Simulation summary

Q: What does r2SCAN ΔSCF on HSE06 geometries give for an Al atom (bonded to 3 O at 1.86 to 1.89 Å and 1 Zr at 3.15 Å; 1.7 Å from the defect's centre; 1.6 Å into the amorphous Al2O3 from the interface) at an O vacancy (charge 0; 0.1 Å into the amorphous Al2O3 from the interface) in a stack of ZrO₂ on Al₂O₃ (both amorphous) (remark: atoms' shifts narrowly missed their lab check; one small model of the interface; the frozen core made Al's shifts 12% off in test molecules)?
A: The Al 2p XPS peak shift toward higher binding energy from the average position inside the amorphous Al₂O₃ before the defect is introduced is -1.21 eV.

Q: What does PBEsol ΔSCF on r2SCAN geometries give for a complex of Sn on the Ga site and Al on the Ga site in beta-Ga₂O₃ (charge +1, on the Ga site with 6 O at 1.94 to 2.07 Å, atom: Al with 6 O at 1.86 to 2.05 Å, part of the defect) (remark: such values missed their lab check, which had only other elements)?
A: The Al 2p binding energy minus that of aluminum substituting for gallium in charge state 0 is 0.45 eV.

Q: What does PBEsol ΔSCF on HSE06 geometries give for an Al atom (bonded to 5 O at 1.77 to 1.94 Å; 2.3 Å from the defect's centre; 2.1 Å into the amorphous Al2O3 from the interface) at interstitial H (charge +1; 1.9 Å into the amorphous Al2O3 from the interface) in a stack of HfO₂ on Al₂O₃ (both amorphous) (remark: atoms' shifts narrowly missed their lab check; one small model of the interface; the frozen core made Al's shifts 12% off in test molecules)?
A: The Al 2p XPS peak shift toward higher binding energy from the average position inside the amorphous Al₂O₃ before the defect is introduced is 0.81 eV, the initial-state part of ΔEB(Al 2p) w.r.t. the mean EB of interior sites in amorphous Al₂O₃ with the defect absent is 0.94 eV and the final-state shift ΔEFS(Al 2p) vs. the mean line inside a-Al₂O₃ without the defect is -0.13 eV.

Task: estimate the PBEsol ΔSCF on r2SCAN geometries result for an Al atom (bonded to 1 F at 1.90 Å and 8 Ti at 2.65 to 3.16 Å; bonded to the added F; 4.1 Å into the electrode from the electrode's outer plane) at interstitial F (4.1 Å into the electrode from the electrode's outer plane) in a stack of monoclinic HfO₂(001) sandwiched between Ti₃AlC(001) electrodes (remark: atoms' shifts narrowly missed their lab check; one small model of the interface; the stack's own moments are left out; the frozen core made Al's shifts 12% off in test molecules).
Answer: Al 2p binding energy shift with respect to the average peak position within the electrode without the defect 0.68 eV, Al 2p initial-state shift with respect to the average binding energy in the electrode interior of the defect-free stack 0.67 eV and core-hole relaxation part of the Al 2p chemical shift with respect to the average line inside the electrode in the pristine structure 0.01 eV